First-principles data

ordered Ba$_{0.5}$Sr$_{0.5}$NbO$_{3}$ in Fm$\bar{3}$m, ε$_{biax}$ = -0.75% in the (001) plane; MACE-MPA-0 (machine-learned potential); mean atomic volume: 13.8 Å³ per atom
ordered CoNiSi$_{0.5}$Ge$_{0.5}$ in Pm, +0.75% [001] uniaxial strain; PBE; mean atomic volume: 11.4 Å³ per atom